[vdW-DF3-opt2] SnGeO2 (space group P-1): volume = 18.0 Å³ per atom
[PBE] hexagonal Ni₂Th(0001) surface (space group #191), without spin polarization: surface energy = 1.52 J/m²
[our DFT code (PBE, 216 sites)] negatively charged NV center in diamond with a cap germanium atom at a strain of (−1.6, +0.1, −0.5)%: zero-field splitting D = 2226 MHz
[r²SCAN] tetragonal Pd₂RbP₂(001) surface (space group #139): work function = 0.96 eV
[r2SCAN+rVV10] rhombohedral YTlTe₂ (space group #166): magnetic moment = 0.00 μB per atom
[our DFT code (PBEsol)] InAs: the InAs(110) surface with 1 O and 2 S added, structure f931d9: energy from the start = 1.07 eV
[VASP (PBEsol)] GaP with 8×10¹⁶ cm⁻³ Be at +0.6% strain (remark: the next with an even envelope): splitting to the next level = 31.3 meV
[r2SCAN+rVV10] monoclinic PdSe₂ (space group #15): formation energy = -0.33 eV per atom